Simulation summary

Formula & Symmetry & Case & Functional & Closest O-Si contact [Å] & Closest O-Ta contact [Å] \\
\hline
TaSi2 & P6222 & interstitial O, another low site, O next to 2 Si and 2 Ta, 1.40 Å from the nearest ideal Si site & DFT (r2SCAN) & 1.71 & 2.08 \\